Computed values

With r²SCAN on PBEsol geometries, we obtain for randomly distributed substitutional Cl on Si sites in TiSi2 (Fddd, No. 70) (defect-to-lattice-site ratio 6.2:100, corresponding to 9% of the silicon positions) a rough proportion of the projected density of states (PDOS) at the Fermi energy due to titanium of 79 %, a rough proportion of the projected density of states (PDOS) at the Fermi energy due to silicon of 18 % and a rough proportion of the projected density of states (PDOS) at the Fermi energy due to chlorine of 3 %.

With rev-vdW-DF2//r²SCAN+rVV10, we obtain for the reaction 1/2 S2(g) → S(surface) on clean Mo(211) surface after uptake of 8.3 S atoms/nm² (A = 0.97 nm² per surface cell) (remark: r2SCAN+rVV10 missed its lab check; a rebuilt layer, which a real surface needn't reach; r2SCAN+rVV10's magnetism here may be an artefact) an average ΔE of reaction over the coverage range from zero to the present coverage of -3.34 eV and a mean reaction energy between 6.2 nm⁻² and this coverage of -2.78 eV.

With r²SCAN+rVV10, we obtain for a free-standing (001) film of 6 cation layers cut from monoclinic (P21/c) HfO2 (2×1 cell, bare, doped with 1 Al for Hf and 1 F for O per 53 Å² cell, dopants in the middle layers) (remark: not checked against measurements) an E_sol per Al (corundum + HF → monoclinic HfO2 + H2O) of 0.221 eV per Al and an unsigned change in vacuum-level step relative to the undoped film of 0.02 eV.

Calculations on the CH3NC(CH3)O + O → CH3C(O)NCH2 + OH reaction with all species adsorbed on Co(0001) with harmonic transition-state theory on RPBE//rev-vdW-DF2 yield a log10 of the forward rate coefficient in s⁻¹ per surface site at 200 °C, for unit coverages of the reactants of -0.7, a log10 of the forward rate coefficient in s⁻¹ per surface site at 300 °C, for unit coverages of the reactants of 1.6, a log10 of the forward rate coefficient in s⁻¹ per surface site at 400 °C, for unit coverages of the reactants of 3.3 and a common logarithm of the rate constant of the back reaction in s⁻¹ per site, at 300 °C and unit coverages of 5.3.

Calculations on the reaction Si-Si + H2S → Si-SH + H-Si of one molecule with one Si-Si bond in hydrogenated amorphous silicon, with 10% H (modelled as H12Si108) (at one 2.45 Å bond picked for a low product, with the attacked Si bonded to 1 H and 3 Si, and the leaving Si to 4 Si at angles of 109°, 119° and 122° to the bond) with r²SCAN+rVV10 (remark: this method missed its lab check on reaction energies; a learned potential made the glass; some cells of the glass have a lower form; includes a settling of the glass itself) yield a reaction Gibbs energy at 25 °C and 1 bar partial pressure of each gas of -1.43 eV, a reaction Gibbs energy at 400 °C and 1 bar partial pressure of each gas of -0.83 eV and a reaction Gibbs energy at 900 °C and 1 bar partial pressure of each gas of -0.09 eV.

With r²SCAN, we obtain for an added carbon atom in amorphous TiSi (mean over sampled cells, zero-point vibrations neglected) (remark: not checked against measurements; a site's energy may be too low, if the glass itself settled; a most stable site has a host atom moved to another place, and a lower one may have been missed; for H in metallic glasses such barriers are mostly above the measured ones; a learned potential made the glass) an activation energy for diffusion of 2.30 eV.

With r²SCAN+rVV10, we obtain for single Nb atom on suspended single-layer 1T-HfS2 with one V_S in the top face (at the top of the penetration barrier) a sheet distortion energy (E_dist) of 4.41 eV.

With r²SCAN+rVV10, we obtain for the reaction Ga-O + H2 → Ga-H + H-O of one molecule with one Ga-O bond in Ga2O3 (amorphous) (for one 1.92 Å Ga–O linkage taken as typical, its target Ga having 5 bonds to O and its leaving O bridging 3 Ga at 113° and 115° to the linkage, with the molecule at the site before reaction) (remark: a learned potential made the glass) a Bader charge on the attacked Ga atom of 1.97 e, a Bader charge of the leaving oxygen of -1.30 e, an AIM charge on the attacking hydrogen atom from the reactant molecule of -0.04 e and a Bader charge of the transferred hydrogen of 0.02 e.

With r²SCAN on HSE06 geometries, we obtain for Mg on Ga's site next to interstitial F in wurtzite GaN (P63mc) (charge -1, spin 1/2, about Cs symmetry, nucleus: Ga with 4 N at 1.95 to 1.96 Å, 1.95 Å from the atom with the most spin, mean of 2 alike) (remark: the isotropic part lacks core polarization; in a test radical the isotropic part was over 25% off the all-electron value) an A_iso(⁶⁹Ga) of -75.3 MHz and a dipolar hyperfine coupling T(⁶⁹Ga) (A∥ = A_iso + 2T) of -2.30 MHz.

Calculations on a shorted capacitor of polar (Pca21) Hf0.5Zr0.5O2 (001) between Ti-ended TiN(111) electrodes (8 cation planes thick, ordered alloy, rock-salt TiN strained to fit the film, abrupt single-domain model, polarization counted from cubic fluorite, with Pt in place of the metal of the electrode's first plane at its top interface, polarized toward the top interface, at the interface that the polarization points toward) with r²SCAN+rVV10 (remark: not checked against measurements; an electrode reconstructed) yield an areal number density of film Hf to electrode Pt contacts of 12.6 per nm², a minimum d(Hf–Pt) across the interface (film Hf, electrode Pt) of 2.70 Å and an avg. contact length, film Hf to electrode Pt of 2.93 Å.

With r²SCAN-D4/SMD//B3LYP-D4, we obtain for Si-Si bond cleavage in Si(OH)3-SiH2F (a cluster model of silicon) by F⁻ in aqueous solution (microsolvated by 3 extra waters, 1 mol/L etchant, associative route, not the most favorable path found) (remark: this method missed its lab check) a Δ‡G at 25 °C (greatest increase from the reactants or any preceding local minimum) of 46.8 kJ mol⁻¹.

With PBEsol (partly with r²SCAN force constants) + T-matrix and Boltzmann transport, we obtain for a Li atom occupying an In lattice site (Li_In) in bixbyite In2O3 (C2-symmetric In site, q = +1, 1 unpaired electron(s), no free-carrier scattering, 1×10²⁰ cm⁻³) (remark: the same calculation in r2SCAN missed its lab check on dopants that give free carriers; the defect's scattering is probably a little low; leaves out scattering by the defect's spin or reorientation) a relative lowering of the 300 K lattice thermal conductivity of 30 % and an excess thermal resistivity at room temperature of 33 m K/kW.

Calculations on Ru on Ta's site in Ta4N3 (I4/mmm) (vacancy-ordered rock-salt structure, the lowest of the inequivalent sites) with RPBE on r²SCAN geometries (remark: not checked against measurements) yield a defect formation energy of dissolved Ru, chemical potentials fixed by bulk Ru and bulk Ta of 2.20 eV.

With ωB97M-V//ωB97X-D3(BJ), we obtain for gaseous ScCl(OSiMe3) (name: chloro(trimethylsiloxo)scandium) (remark: not checked against measurements) an adiabatic ionization potential with rearrangement of the cation of 6.08 eV.

Calculations on Mn in an interstitial position (Mn_i) in α-Si3N4 with DD-RSH-CAM yield a shortest Mn–N bond length, q = -2 of 2.25 Å and a shortest Mn–Si bond length, q = -3 of 2.21 Å.

Calculations on the etch step (*Ge)(*Si)(*SiH)Ge(OH) + H2O(g) + H2O(g) → (*Si)(*SiH)Ge(OH)2 + *GeH + H2O(g) (H2O breaking the Ge-Ge back bond, with a second H2O as the proton's relay) on Si0.5Ge0.5(100)-(2×1), with one H on each dimer atom (at the Ge that starts bonded to O at 1.81, Si at 2.40, Si at 2.47 and Ge at 2.45 Å, whose 2.45 Å bond breaks, 1.22 nm² cell) with r²SCAN+rVV10 (remark: its k-points omit Γ, so the gap may be too wide; one random arrangement of the alloy) yield a calculated E_gap (thin slab, incl. surface states, before reaction) of 1.65 eV, a calculated band gap of the thin slab at the transition state, including surface states of 1.54 eV and a calculated gap between the highest occupied and lowest unoccupied levels of the thin slab, surface states included, after the step and loss of any gaseous product of 1.75 eV.